compound & case & functional & remark & result \\
\hline
Ru(0001) (clean surface) & (cyclopentadienyl)tris(dimethylamido)hafnium adsorbed on a full inhibitor layer of benzotriazole (bound by benzotriazole → C6H5N3*; 1.9 per nm²), less one molecule per cell,, 1.57 nm² periodic slab, gas held at 10 Pa & transition-state theory on r2SCAN+rVV10 & not checked against measurements; with estimated vibrations & log10 of the equilibrium site occupancy (fraction of sites) by the intact molecule at 250 °C, neglecting reactions -2.1 \\
a-Al2O3 slab with 7.2 surface OH per nm² & MoCl5 adsorbed on a full inhibitor layer of acetylacetone (enol) (bound by Hacac + OH* → C5H7O2* + H2O; 3.6 per nm²), 1.11 nm² periodic slab, gas held at 10 Pa & transition-state theory on rev-vdW-DF2//r2SCAN+rVV10 & not checked against measurements; one patch of a glass that a learned potential made; the adsorbed precursor is ionized, so this holds only at about one per cell; the slab has a lower form; with estimated vibrations & log10 of the equilibrium site occupancy (fraction of sites) by the intact molecule at 400 °C, neglecting reactions -7.5 \\
dehydrated amorphous SiO2 with 1.4 free OH groups per nm² and strained, exposed Si atoms & HfCl4 adsorbed on a full inhibitor layer of aniline (bound by aniline → C6H6N* + H*; 1.4 per nm²), less one molecule per cell,, 1.45 nm² periodic slab, gas held at 10 Pa & transition-state theory on rev-vdW-DF2//r2SCAN+rVV10 & not checked against measurements; one patch of a glass that a learned potential made; the slab has a lower form; with estimated vibrations & log10 of the equilibrium site occupancy (fraction of sites) by the intact molecule at 250 °C, neglecting reactions -2.4 \\
a-HfO2 slab with 6.7 surface OH per nm² & benzoic acid adsorbed, 1.19 nm² periodic slab, gas held at 10 Pa & transition-state theory on r2SCAN+rVV10 & not checked against measurements; one patch of a glass that a learned potential made & log10 of the equilibrium site occupancy (fraction of sites) by the intact molecule at 250 °C, neglecting reactions 0.0 \\
amorphous Si3N4 with 4.3 NH2 and 4.3 NH per nm² & bis(cyclopentadienyl)dimethylhafnium adsorbed on a full inhibitor layer of acetylacetone (enol) (bound by Hacac + NH2* → C5H7O2* + NH3; 3.4 per nm²), less one molecule per cell,, 1.16 nm² cell, gas at 10 Pa & transition-state theory on ωB97M-V//r2SCAN+rVV10 & not checked against measurements; one patch of a glass that a learned potential made; the slab has a lower form; with estimated vibrations & log10 of the equilibrium site occupancy (fraction of sites) by the intact molecule at 250 °C, neglecting reactions -5.7 \\
Mo(110) (clean surface) & dicarbonyl(methylcyclopentadienyl)(nitrosyl)molybdenum adsorbed on a full inhibitor layer of bis(dimethylamino)dimethylsilane (bound by SiMe2(NMe2)2 → SiC6H17N2* + ½ H2; 2.0 per nm²), less one molecule per cell,, 1.54 nm² periodic slab, gas held at 10 Pa & transition-state theory on r2SCAN+rVV10 & not checked against measurements; the adsorbed molecule has taken so much charge that it has all but reacted; with estimated vibrations & log10 of the equilibrium site occupancy (fraction of sites) by the intact molecule at 250 °C, neglecting reactions 0.0 \\
W(110) (clean surface) & tetrakis(dimethylamido)zirconium adsorbed, 1.13 nm² periodic slab, gas held at 10 Pa & transition-state theory on optB88-vdW//r2SCAN+rVV10 & not checked against measurements & log10 of the equilibrium site occupancy (fraction of sites) by the intact molecule at 250 °C, neglecting reactions 0.0 \\
clean TiN(100) & bis(ethylbenzene)molybdenum adsorbed on a full inhibitor layer of butanal (bound by butanal → C4H7O* + ½ H2; 5.6 per nm²), less one molecule per cell,, 1.78 nm² periodic slab, gas held at 10 Pa & transition-state theory on rev-vdW-DF2//r2SCAN+rVV10 & not checked against measurements; with estimated vibrations & log10 of the equilibrium site occupancy (fraction of sites) by the intact molecule at 250 °C, neglecting reactions -8.0 \\